crystal & space group & system & method & smallest ħω of the three localized Ar modes in a rigid host lattice [meV] & second-lowest of the three local vibrational mode energies of Ar (host atoms fixed) [meV] & energy of the highest of the three local vibrational modes of Ar in a frozen host lattice [meV] \\
\hline
ScAl & Pm-3m & interstitial Ar, most stable site, Ar next to 2 Al and 4 Sc, host Al displaced off the lattice sites & r2SCAN & 29 & 30 & 30 \\